Calculated properties

When Al4Ta3C6 in No. 166 is calculated with PET-OMat-S (machine-learned potential), the bulk modulus is 213 GPa.

When ordered Ge0.2Si0.8C in No. 156 is calculated with GFN1-xTB (tight binding), the bulk modulus is 197 GPa.

We ran PET-OMAD-S (machine-learned potential) on ordered Ta0.4Nb0.6C in No. 166 and found that its bulk modulus is 285 GPa.

When Pd in No. 225 is calculated with PBEsol, the bulk modulus is 206 GPa. Experimentally, Pd (Fm-3m) has a bulk modulus of 180 GPa (fcc).

When HfTa2Nb4N7 in No. 12 is calculated with SevenNet-0 (machine-learned potential), the bulk modulus is 308 GPa.

We ran PET-OMat-S (machine-learned potential) on CsBaI3 in Pm-3m and found that its bulk modulus is 11 GPa.

We ran r2SCAN on In3P2As in I-4m2 and found that its bulk modulus is 65 GPa.

We ran PET-MAD-S 1.6 (machine-learned potential) on ordered Si1.5Ge0.5C in No. 119 and found that its bulk modulus is 146 GPa.